wurtzite aluminum nitride in P6_3mc, hexagonal, V_Al-Sc_Al pair, charge 0, spin 3/2, about Cs symmetry, nucleus: N with 3 Al at 1.87 to 1.89 Å, with the most spin, mean of 2 alike / DD-PBE0 on HSE06 geometries / ¹⁴N isotropic hyperfine coupling constant: 10.1 MHz / axial part b of the ¹⁴N hyperfine interaction (A∥ = a_iso + 2b): 11.5 MHz / C_Q(¹⁴N): 5.02 MHz / integrated spin magnetization in the atom's Voronoi volume: 0.758 electrons